Calculated properties

At the r2SCAN+rVV10 level, the band of the O-H stretch of hydrogen-bonded OH bonded to Si (the higher in wavenumber of 2 such; one mode per cell) at the reacting site after the step O-H* + SiMe3(OEt) → O-SiMe2(OEt)* + CH4 on α-cristobalite SiO$_2$(101) with a single-silanol density of 4.9 nm⁻² (1.6 nm² surface cell) (remark: the product may have lower forms) shows a mean length of the stretching bonds of 0.973 Å, a Cartesian force constant between the bond's two atoms (along the bond) of 43.9 eV/Å² and a hydrogen-bond length from H to O of 1.91 Å.
At the r2SCAN on HSE06 geometries level, a defect pair of O-site F and O-site F (F$_\text{O}$–F$_\text{O}$) in zircon-type ZrSiO$_4$ (charge +1, spin 1/2, about C2 symmetry, nucleus: O with 1 Si at 1.61 Å and 2 Zr at 2.14 to 2.20 Å, 2.14 Å from the atom with the most spin, mean of 2 alike) (remark: this charge is never the stable one) shows a net spin on the atom (in its Voronoi cell) of 0.044 electrons.
At the HSE level, Mg-site Li (Li$_\text{Mg}$) in tetragonal ordered Mg$_{0.5}$Zn$_{0.5}$Se [P-4m2] (atomically ordered alloy) (remark: the host's gap may be too narrow; not checked against measurements) shows a transition level above valence band (+1/-1) of 0.45 eV and a transition level below conduction band (+1/-1) of 2.49 eV.
According to r²SCAN, rock salt AlN with Sr on 8.33% of the cation sites and Ge on 8.33% of the cation sites (stress-free, one quasi-random Al40Sr4Ge4N48 cell) (remark: the same calculation in HSE06 missed its lab check) has a computed band gap (counting any defect levels) of 3.17 eV.
At the r²SCAN level, an O atom (bonded to 1 In, 1 Ga and 1 Zn; 3.93 Å from the defect) at interstitial H (charge -1; as H on metal; nearest metals Zn at 1.7 Å, In at 1.9 Å, Zn at 2.6 Å, In at 3.2 Å and In at 3.3 Å) in amorphous In-Ga-Zn oxide (In:Ga:Zn = 5:1:3) (remark: such values missed their lab check; a learned potential made the glass; usually not the lowest form at this charge; includes a lasting rearrangement of the glass) shows a quadrupole coupling C_Q of ¹⁷O of 4.42 MHz and a field-gradient asymmetry η of 0.83.
At the RPBE ΔSCF on r2SCAN+rVV10 geometries level, a C atom (in C5H5Co; bonded to H, 2 C and Co; one of 5 alike) of the adsorbed product of the step Co(C5H5)(CO)* → Co(C5H5)* + CO* (earlier: CoCp(CO)2 dissociates at its bond to CO) on clean W(110) surface (surface concentration Γ = 0.88 nm⁻²) (remark: not checked against measurements; the product may have lower forms) shows a core-level C 1s binding-energy shift (relative to C bonded to H, 2 C and Co in gaseous CoCp(CO)2, after adding the adsorbate-free surface's work function) of -1.90 eV.
According to r²SCAN, S on O's site next to Y on Hf's site in monoclinic HfO2 [P21/c] (charge -1, on the O site with 3 Hf at 2.04 to 2.14 Å) has a Bader charge of O (mean over 2 atoms 3.4 Å from the defect's centre) of -1.36 e, a Bader charge of O (mean over 2 atoms 3.5 Å from the defect's centre) of -1.35 e, a Bader charge of O (mean over 2 atoms 3.9 Å from the defect's centre) of -1.33 e and a Bader charge of Hf (one atom 4.0 Å from the defect's centre) of 2.63 e.
At the LAK with a full core hole on r2SCAN geometries level, an O atom (neighbours In at 2.04 Å (which has 5 O), In at 2.05 Å (6 O), In at 2.16 Å (5 O)) in amorphous In-Ga oxide (In:Ga = 1:1) (defect-free, quenched sample 6, 1 eV broadening, energy scale calibrated to ZnO's measured peak) (remark: such values missed their lab check; a learned potential made the glass) shows an onset of the O K-edge absorption (where the cross-section reaches 0.25 Mb) of 531.30 eV, a centroid of the O K-edge absorption (over 528 to 548 eV) of 538.63 eV, a peak energy of the O K-edge absorption (1st of 5 peaks) of 532.9 eV, a peak energy of the O K-edge absorption (2nd of 5 peaks) of 535.0 eV, a peak energy of the O K-edge absorption (3rd of 5 peaks) of 537.0 eV and a peak energy of the O K-edge absorption (4th of 5 peaks) of 540.5 eV.
According to HSE, a defect pair of Al-site Ga and O-site F (Ga$_\text{Al}$–F$_\text{O}$) in α-Al$_2$O$_3$ (global-minimum configuration found for each charge state) (remark: not checked against measurements) has a relaxation volume (charge +1, Fermi level at the valence band top) of 4.4 Å³, a relaxation volume (charge +1, Fermi level at the conduction band bottom) of 12.6 Å³, a slope of the formation energy with tensile biaxial strain in the (001) plane (charge +1, Fermi level at the valence band top) of -36 meV/%, a slope of the formation energy with tensile strain under uniaxial stress along [100] (charge +1, Fermi level at the valence band top, minimum over orientations) of -40 meV/% and a slope of the formation energy with tensile strain under uniaxial stress along [100] (charge +1, Fermi level at the valence band top, maximum over orientations) of 2 meV/%.
According to HSE06 on r2SCAN geometries, Mo interstitial in a-As$_2$Se$_3$ (q = +4, midgap Fermi level, mean over the most stable site in each supercell) (remark: not checked against measurements; a learned potential made the glass; the guest binds to a flaw of the glass in some cells) has a solution energy (against a free Mo atom) of -2.73 eV.
At the r2SCAN+rVV10 level, an anatase cell of 12 TiO$_2$ units with 4 of its Ti sites occupied by V and 1 left vacant (most stable of the configurations tested, unstressed, P1 space group) (remark: not checked against measurements) shows an effective coordination number of V of 4, a largest displacement of V from its ideal site of 0.32 Å and a largest displacement of O from its ideal site of 0.38 Å.
According to r2SCAN on r2SCAN+rVV10 geometries, reacted AsH3 (split into AsH (on N and Si), H (on Si) and H (on N)) on bare β-Si3N4(0001) (coverage 0.67 per nm²) (remark: the surface is metastable, as it has a lower form; other products may be lower) has a shift of the vacuum level by the adsorbate (relative to the adsorbate-free surface) of -0.34 eV.